Computed values

crystal; symmetry; functional; net magnetic moment μ [μ_B/atom]
W7Rh2Al; P4/mmm; DFT (r2SCAN); 0.00